DFT results

ZnCs4P2 [R-3m]
functional: DFT-r2SCAN
V/N: 43 Å^3/atom

ZnBa2F6 [P-3m1], -0.75% uniaxial strain along [0001]
functional: DFT-r2SCAN
V/N: 14 Å^3/atom

Y2CS [R3m]
functional: DFT-PBEsol
V/N: 19 Å^3/atom

Li2Rb2TeSe [Imma], +2% uniaxial strain along [001]
functional: DFT-PBEsol
V/N: 29 Å^3/atom